YZrCo4 (space group F-43m), double counting: fixed, bands: pbesol, kelvin: 600
functional: PBEsol+DMFT at 600 K with a fixed double counting
magnetic-ion contribution to the states at the poorer edge of the DMFT gap (0 if there is no gap or a wide band sets it): 0.00 %

Gd2MgO4 (space group P-3m1)
functional: r2SCAN
mass per unit volume: 7.09 g/cm^3
energy above the lowest-energy combination of other phases: 73 meV/atom
atomisation energy per atom: 6.45 eV per atom

Cr3TeSe2 (space group Cmcm), (100) face
functional: r²SCAN+rVV10
γ_surf: 0.71 J m-2

RbFeSiO4 (space group Pna21)
functional: r²SCAN+U
magnetic moment per atom: 0.00 μB/atom

InTaS4 (space group P21/c)
functional: HSE06+D3
formation energy per atom: -0.84 eV per atom

Ba2SmMgN3 (space group P21)
functional: r²SCAN+rVV10
formation energy per atom: -1.00 eV per atom

Sr3ScInSb4 (space group P212121)
functional: r2SCAN
magnetic moment per atom: 0.00 μB/atom

Ta3Pt4C (space group P63/m)
functional: r2SCAN
mass per unit volume: 18.53 g/cm^3
energy above the lowest-energy combination of other phases: 214 meV/atom
atomisation energy per atom: 7.35 eV per atom
density of states at the Fermi level: 0.61 per eV per atom

Ni6Ir (space group C2)
functional: r2SCAN
mass per unit volume: 11.55 g/cm^3
energy above the lowest-energy combination of other phases: 0 meV/atom
atomisation energy per atom: 5.01 eV per atom
density of states at the Fermi level: 0.93 per eV per atom

LiMn2Pd3 (space group I41/amd)
functional: r2SCAN
formation energy per atom: -0.42 eV per atom

ordered Cs0.75Li0.25Ge (space group Pnma)
functional: r2SCAN
atomic volume: 35.5 A^3/atom

RuB3 (space group P-3m1)
functional: r2SCAN
mass per unit volume: 6.70 g/cm^3
energy above the lowest-energy combination of other phases: 39 meV/atom
atomisation energy per atom: 6.41 eV per atom
density of states at the Fermi level: 0.15 per eV per atom

Nb4Fe3Ge (space group Im-3m)
functional: r2SCAN
mass per unit volume: 8.34 g/cm^3
energy above the lowest-energy combination of other phases: 171 meV/atom
atomisation energy per atom: 5.49 eV per atom
density of states at the Fermi level: 0.72 per eV per atom

Ta2Bi2O (space group P1)
functional: r²SCAN+rVV10
atomic volume: 23.1 A^3/atom

Ta3Fe2Si (space group Pm)
functional: r2SCAN
mass per unit volume: 13.02 g/cm^3
energy above the lowest-energy combination of other phases: 46 meV/atom
atomisation energy per atom: 6.63 eV per atom
density of states at the Fermi level: 0.56 per eV per atom

ZnNbF6 (space group P-1)
functional: r2SCAN
remark: the magnetic order is undecided
maximum on-site magnetic moment: 0.49 μ_B
volume magnetization μ0M: 0.00 T
energy of the lowest non-ferromagnetic order relative to the ferromagnetic state: -1 meV per magnetic atom

Sr4CoN3 (space group P21/c)
functional: r2SCAN
maximum on-site magnetic moment: 1.62 μ_B
volume magnetization μ0M: 0.00 T
energy of the lowest non-ferromagnetic order relative to the ferromagnetic state: -9 meV per magnetic atom

Ti2Ni3Si (space group P63/mmc)
functional: r2SCAN
atomic volume: 12.4 A^3/atom

NbMn6Al6Si8 (space group I4mm)
functional: PBEsol+DMFT at 600 K with a fixed double counting, paramagnetic
PM-state E_gap (DMFT): 0.0 eV
DMFT mass renormalization: 1.61
Sommerfeld coefficient γ per formula unit from DMFT: 32.4 mJ/(mol K²)
largest instantaneous local magnetic moment along one axis from DMFT: 1.87 μ_B
largest screened local moment along one axis from paramagnetic DMFT: 0.66 μ_B

CuCF6 (space group P21)
functional: r²SCAN+rVV10
atomic volume: 12.5 A^3/atom

ZnAl2Se4 (space group P-42c)
functional: DD-r²SCANH with spin-orbit coupling
theoretical bandgap: 4.00 eV
expt.: ZnAl2Se4 (I-4): band gap = 3.5 eV (single crystal, 298 K)

LiCr3N4 (space group P63/mmc)
functional: r2SCAN
elastic shear modulus: 173 GPa
Young's modulus E: 417 GPa

CuCoCr2Te6 (space group P3m1)
functional: r2SCAN
atomic volume: 25.0 A^3/atom

Hf2Mn4Ga3C3 (space group Cmcm)
functional: r2SCAN
elastic shear modulus: 103 GPa
Young's modulus E: 240 GPa

CuZn (space group P213)
functional: r2SCAN
mass per unit volume: 8.36 g/cm^3
energy above the lowest-energy combination of other phases: 62 meV/atom
atomisation energy per atom: 2.73 eV per atom
density of states at the Fermi level: 0.29 per eV per atom
expt.: CuZn (zhanghengite, Pm-3m): density = 8.32 g/cm³ (calculated from X-ray cell)

Sr3Nb2CS4 (space group P2/c)
functional: r2SCAN
atomic volume: 22.8 A^3/atom

Ba3CaGeN4 (space group P213)
functional: r2SCAN
theoretical bandgap: 0.19 eV

CoPd5Ge3 (space group Pmm2), j: 0.4, double counting: fixed, bands: r2scan, kelvin: 600
functional: r²SCAN+DMFT at 600 K with J = 0.4 eV and a fixed double counting
magnetic-ion contribution to the states at the poorer edge of the DMFT gap (0 if there is no gap or a wide band sets it): 0.00 %

La2Fe3O7 (space group P21), (10-2) surface
functional: r2SCAN
γ_surf: 0.80 J m-2

GeSi2O2 (space group P2221)
functional: r2SCAN
formation energy per atom: -1.75 eV per atom

NiMoO4 (space group R-3)
functional: the learned potential PET-OMATPES, at its own relaxed structure and not DFT's
MLIP-relaxed volume: 13.43 A^3/atom
formation energy ΔEf with structures relaxed and evaluated by a machine-learned interatomic potential: -1.749 eV per atom
energy relative to competing phases from a machine-learning potential at its own optimized geometries: 71 meV/atom
expt.: NiMoO4 (C2/m): formation enthalpy = -1.816 eV/atom (298 K)

C14 NbMn2, (11-20) face
functional: r2SCAN
γ_surf: 2.18 J m-2